Within LAK on r²SCAN geometries, an O atom (bonded to 1 In, 1 Ga and 2 Zn; 3.96 Å from the defect) at interstitial H (charge +1; as a hydroxyl; nearest metals Zn at 2.3 Å, Ga at 2.4 Å, Zn at 2.8 Å, In at 3.0 Å and Ga at 3.1 Å) in amorphous InGaZnO4 (remark: such values missed their lab check; a learned potential made the glass; the structure isn't a minimum in HSE06; includes a lasting rearrangement of the glass) is found to have a ¹⁷O quadrupolar coupling constant C_Q of -3.48 MHz.